At the r2SCAN level, Sc2BiSe (R3m, rhombohedral) shows a computed bandgap of 0.00 eV.